Computed values

Calculations on the reaction HCl(g) → HCl(surface, split or whole) on hydroxylated α-Al2O3(1-102), with 4.1 terminal OH and 4.1 bridging OH per nm², after adsorbing 6.6 HCl per nm² (cell area 1.22 nm²) with r2SCAN+rVV10 (remark: not checked against measurements; a rebuilt layer, which a real surface needn't reach; the starting surface has a lower form) yield a ΔEr averaged over coverage from 0 to this value of -1.44 eV and a mean energy change of the reaction on going from 4.9 nm⁻² to this coverage of -0.41 eV.
With DFT-r2SCAN, we obtain for Mg-site B complexed with Mg-site Na (B_Mg–Na_Mg) in rock-salt MgO (charge -1, Cs symmetry, local vibrational mode: the 2nd highest of 3) (remark: its lab check passed, but had no case like this) a Δω_harm (¹¹B→¹⁰B at defect B) of 25.0 cm⁻¹.
With optB88-vdW//rev-vdW-DF2, we obtain for Cl(ads) on tetragonal WSi2(112) with Si termination and 14.5 O(ads) per nm² already present (A = 1.24 nm²) (remark: the same calculation in rev-vdW-DF2 missed its lab check on clean surfaces; the surface itself rearranges; the layer rearranges into a higher form than its reference, and a lower one may exist; the layer has a lower arrangement that the search missed; may include a further rebuilding of the surface) an E_ads (negative if bound) of -4.01 eV and an adsorption energy difference from the bare surface (positive if weaker) of -0.21 eV.
Calculations on cleavage fracture on a (111) plane decorated with Mn_Cu substitutional defects in Cu (Fm-3m) (Γ_Mn = 6.03 nm⁻² (1 per 3 primitive 2D cells), cell charge q = 0, cut between atomic planes spaced by 2.06 Å, post-cleavage state with Mn on the geometry-optimized surface) with DFT-r2SCAN yield a workfunction (of the face with Mn) of 4.5 eV.